DD-PBE0 on HSE06 geometries gives Co on Ga's site in wurtzite GaN [P63mc] (charge +1, spin 5/2, about C3v symmetry, nucleus: Ga with 4 N at 1.93 to 1.98 Å, 3.2 Å from the atom with the most spin, mean of 6 alike) an e²qQ/h for ⁶⁹Ga of 13.8 MHz and a spin density integrated over the atom's Voronoi cell of 0.011 electrons.